First-principles data

m-HfO<sub>2</sub>, Hf-site Ru, net spin 1 μB at charge -3 and 0 μB at charge -4, in a metastable form at charge -3
functional: HISS
remark: one charge is never the lowest (negative U); a lower electronic state was found; such values missed their lab check
relaxation energy (charge -3, from the geometry of charge -4): 1.88 eV
relaxation energy (charge -4, from the geometry of charge -3): 2.01 eV